compound, case, method, mean r(Si–N) [Å], mean r(Si–C) [Å], shortest H···H contact between neighboring molecules [Å], nearest C–H distance between neighboring molecules [Å], shortest C···C contact between neighboring molecules [Å]
solid C22H49N3Si3 (SMILES C[Si](C)(C)N(C(=NC1CCCCC1)N([Si](C)(C)C)[Si](C)(C)C)C1CCCCC1), "molecular solid crystallizing in P-1, primitive cell containing 2 formula units", rev-vdW-DF2, 1.782, 1.883, 2.16, 2.85, 3.61